DFT results

PBEsol predicts that ordered Sr<sub>0.5</sub>Ca<sub>0.5</sub>YAu<sub>2</sub>Zn<sub>2</sub> (C2/m) has a wavenumber of the lowest-lying optical phonon at the Brillouin zone centre (negative if imaginary) of 40.51 cm^-1.